DFT results

compound & case & functional & remark & result \\
\hline
wurtzite ZnO & substitutional nickel impurity at the zinc site (Ni$_{Zn}$), charge +1, spin 3/2, about C3v symmetry, nucleus: O with 1 Ni at 1.87 Å and 3 Zn at 2.03 Å, 1.87 Å from the atom with the most spin, mean of 4 alike & r²SCAN on HSE06 geometries & - & quadrupole coupling eQVzz/h of ¹⁷O -2.19 MHz; net spin on the atom (in its Voronoi cell) 0.211 electrons \\
W(110) (clean surface) & reaction [S]* + MoCp2H2 → H* + [S]MoH(C5H5)2* (MoCp2H2 = bis(cyclopentadienyl)dihydridomolybdenum) at a full inhibitor layer of butanethiol (bound by BuSH → C4H9* + S* + ½ H2; 2.7 per nm²), 1.48 nm² surface unit cell & r²SCAN+rVV10 & a spectator ligand has slipped on or left its metal & Bader charge of the reacting W atom at the transition state 0.51 e; Bader charge of the reacting S atom at the transition state -0.95 e; Bader charge of the reacting Mo atom at the transition state 1.37 e; Bader charge of the reacting H atom at the transition state -0.35 e \\
second transition state in the aqueous cleavage of the Ta-N bond of TaO(OH)2-NHTaO(OH)2 (a cluster model of the oxidised surface of a nitride of Ta) by HF & 3 further explicit waters, etchant at 1 mol/L, a path on which the metal first binds the new group; at this point: Ta-N breaks & B3LYP-D4/C-PCM & - & Ta-N distance (bond to the leaving group) 3.325 Å; magnitude of the imaginary frequency 42 cm-1 \\
initially clean Al(110) after adsorption of 1.1 S atoms per nm² & reaction H2S(g) → S(surface) + H2(g), surface unit cell of 0.90 nm² & rev-vdW-DF2//r²SCAN+rVV10 & r2SCAN+rVV10 missed its lab check & mean reaction energy (from zero up to this coverage) -1.68 eV \\